At the r2SCAN+rVV10 level, the band of the Si-O stretch of O bonded to Si and two Y (one mode per cell) at the reacting site after the step O-H* + SiMe3(NMe2) → O-SiMe3* + HNMe2 on hydroxylated bixbyite Y₂O₃(111) surface with 3.1 bridging OH/nm² (lateral cell size 1.9 nm²) (remark: such values missed their lab check in r2SCAN+rVV10; the product may have lower forms) shows a harmonic wavenumber of 954 cm-1 and a harmonic wavenumber with D in place of H of 937 cm-1.

According to PBEsol ΔSCF on r2SCAN+rVV10 geometries, a C atom (bonded to O and S, and to N of the surface) of intact adsorbed COS on clean TiN(100) (adsorbate coverage of 0.86 per nm²) (remark: its lab check passed, but had no case like this) has a core-level C 1s binding energy (from the Fermi level, calibrated to one measured line) of 286.93 eV.

According to PBEsol ΔSCF on r2SCAN+rVV10 geometries, a C atom (in C3H7O; bonded to 3 H and C; one of 2 alike) of reacted iPrOH (split into C3H7O (on Zn) and H (on O)) on hydroxyl-terminated wurtzite ZnO(0001) with bridging OH at a surface density of 5.6 nm⁻² (adsorbate coverage of 0.92 per nm²) (remark: not checked against measurements; the slab has an unscreened polarization field; other products may be lower) has a core-level C 1s binding-energy shift (relative to C bonded to 3 H and C in gaseous iPrOH, a mean over 2 such atoms) of -2.53 eV.

At the LAK with a full core hole on r2SCAN geometries level, an O atom (neighbours Zn at 1.89 Å (which has 4 O), Zn at 1.97 Å (4 O), Zn at 2.01 Å (4 O), Zn at 2.06 Å (5 O)) in non-crystalline Ga-Zn oxide of metal composition Ga:Zn = 1:5 (defect-free, melt-quenched sample 1, broadened by 1 eV, energy scale aligned to the experimental peak of ZnO) (remark: such values missed their lab check; a learned potential made the glass) shows an onset of the O K-edge absorption (where the cross-section reaches 0.25 Mb) of 531.93 eV, a centroid of the O K-edge absorption (over 528 to 548 eV) of 538.56 eV, a peak energy of the O K-edge absorption (1st of 3 peaks) of 533.7 eV, a peak energy of the O K-edge absorption (2nd of 3 peaks) of 535.9 eV and a peak energy of the O K-edge absorption (3rd of 3 peaks) of 546.3 eV.